Computed values

Task: estimate the LDA result for Ga$_{\mathrm{Si}}$ in MnFeSi$_{2}$ (space group Fm-3m, no. 225) (1 out of 16).
Answer: electronic DOS in a window of about ±0.4 eV centered on the Fermi energy 0.787 states/eV per atom